ordered In<sub>0.6</sub>Al<sub>0.4</sub>As (Imm2, No. 44)
functional: PBEsol
minimum optical phonon frequency ω<sub>min</sub> at the Γ point (imaginary modes negative): 46.95 cm-1
average lattice thermal conductivity at 300 K: 13.21 W m-1 K-1
orientation-averaged phonon thermal conductivity at 300 K for isotopically pure material: 13.22 W m-1 K-1

MnCo (Pm-3m, No. 221), (110) in-plane biaxial strain of +3.6%, no out-of-plane cell relaxation
functional: PBEsol
minimum optical phonon frequency ω<sub>min</sub> at the Γ point (imaginary modes negative): 222.8 cm-1

Ta<sub>2</sub>Co<sub>3</sub>Cu (R-3m, No. 166), [0001]–[1-100] shear strain: +2.25%
functional: HSE06
minimum optical phonon frequency ω<sub>min</sub> at the Γ point (imaginary modes negative): -52.82 cm-1

Ti<sub>8</sub>PbGe<sub>3</sub> (Imm2, No. 44), external pressure of 2.5 GPa
functional: PET-MAD-S 1.6 (machine-learned potential)
minimum optical phonon frequency ω<sub>min</sub> at the Γ point (imaginary modes negative): 81.68 cm-1

HfPt2Au (P4/mmm)
functional: GAM
minimum optical phonon frequency ω<sub>min</sub> at the Γ point (imaginary modes negative): 100.7 cm-1

ordered ZnS<sub>0.6</sub>Se<sub>0.2</sub>Te<sub>0.2</sub> (R3m, No. 160), biaxial ε<sub>∥</sub> = -1.5%, (10-10) plane
functional: PET-OMat-S (machine-learned potential)
minimum optical phonon frequency ω<sub>min</sub> at the Γ point (imaginary modes negative): 32.64 cm-1

SnSSe (P63mc)
functional: optB88-vdW
minimum optical phonon frequency ω<sub>min</sub> at the Γ point (imaginary modes negative): 27.96 cm-1

Ga5P2As3 (I-4m2), on the lattice of In5P2As3
functional: r2SCAN
minimum optical phonon frequency ω<sub>min</sub> at the Γ point (imaginary modes negative): 57.74 cm-1

Sr<sub>2</sub>IrZn (R3m, No. 160)
functional: MACE-MPA-0 (machine-learned potential)
minimum optical phonon frequency ω<sub>min</sub> at the Γ point (imaginary modes negative): 76.02 cm-1

B1 hafnium nitride, [001]–[110] shear strain: +5.4%
functional: vdW-DF3-opt2
minimum optical phonon frequency ω<sub>min</sub> at the Γ point (imaginary modes negative): 490.9 cm-1

FeRu<sub>3</sub>Ga<sub>12</sub> (Amm2, No. 38), (001) in-plane biaxial strain of +3.6%, no out-of-plane cell relaxation
functional: PBEsol
minimum optical phonon frequency ω<sub>min</sub> at the Γ point (imaginary modes negative): 59.25 cm-1

LiI (P-3m1), +1% uniaxial strain along [1-100], other dimensions held
functional: rev-vdW-DF2
minimum optical phonon frequency ω<sub>min</sub> at the Γ point (imaginary modes negative): 47.13 cm-1